DFT results

formula & symmetry & case & lab value & theory & remark & result \\
\hline
PbCs$_2$Br$_4$ & C2/m & (010) plane strained biaxially by -1% & - & DD-RSH-CAM & - & calculated bandgap 4.86 eV \\
BiSnCu & F$\bar{4}$3m & - & - & PET-OMAD-S (machine-learned potential) & - & formation energy from the elements 0.07 eV per atom \\
AgCs$_2$Cl$_7$ & I4/mmm & uniaxial strain ∥ [001]: +0.8% & - & GGA-PBEsol & - & volume 29.9 Å³/atom \\
VMo3N4 & P-6m2 & +1.2% shear strain between [0001] and [1-100] & - & SOGGA11 & - & N(E) within ~0.2 eV of E$_F$ 0.369 states/eV per atom \\
Ti$_6$CN$_5$ & P$\bar{3}$m1 & - & - & HSE & - & calculated bandgap 0.00 eV \\
PbLiCl$_3$ & Pm & - & - & SevenNet-0 (machine-learned potential) & - & volume 31.3 Å³/atom \\
TiZnCu$_2$S$_4$ & I$\bar{4}$2m & - & - & r²SCAN & - & minimum optical phonon frequency ω$_{min}$ at the Γ point (imaginary modes negative) 75.39 cm⁻¹ \\
ordered PbS$_{0.2}$Se$_{0.8}$ & C2/m & - & - & HSE12s & - & calculated bandgap 0.70 eV \\
GaAl2P2Sb & I-4m2 & +1% biaxial strain in the (001) plane & - & DD-r²SCANH & - & calculated bandgap 1.74 eV \\
Nb3Ga2 & P4/mbm & - & - & HSE & - & calculated bandgap 0.00 eV \\
MoCu3 & P63/mmc & on the lattice of MoIr3 & - & r²SCAN & - & mean nearest-neighbor separation 2.707 Å; average Cu-site bond length (12 nearest neighbors) 2.730 Å \\
Zn$_5$TiSb & P4/mmm & - & - & r²SCAN & - & N(E) within ~0.2 eV of E$_F$ 0.517 states/eV per atom \\
MgZn4O5 & I-4m2 & - & Zn0.8Mg0.2O (alloy, wurtzite, P63mc): optical gap 3.75 eV (film, 300 K, nominal composition, Mg fraction 0.1725 by EDX, Tauc plot of absorption) & N12-SX & - & calculated bandgap 2.94 eV \\
Pb$_2$TiS$_3$Se$_3$ & P3m1 & - & - & rVV10 & without LO-TO splitting & highest phonon wavenumber at q = 0 (without LO–TO splitting) 257 cm⁻¹ \\
SrCa3Ge2O8 & Pm & - & - & r²SCAN+rVV10 & - & formation energy from the elements -2.69 eV per atom \\
Be$_4$CsP$_3$ & P4/mmm & uniaxial strain ∥ [100]: +2% & - & r²SCAN & - & calculated bandgap 1.00 eV \\